Computed values

crystal, space group, case, functional, remark, quadrupole coupling eQVzz/h of ²⁷Al [MHz], field-gradient asymmetry η
wurtzite AlN, P63mc, "vacancy of Al next to interstitial H, charge +1, spin 3/2, about Cs symmetry, nucleus: Al with 4 N at 1.87 to 1.88 Å, 1.88 Å from the atom with the most spin, mean of 2 alike, the higher in isotropic coupling's size of 2 such", HSE06, "a state with opposed spins is lower; the ground state is unsure; the sign means little, as η is near 1", 3.02, 0.98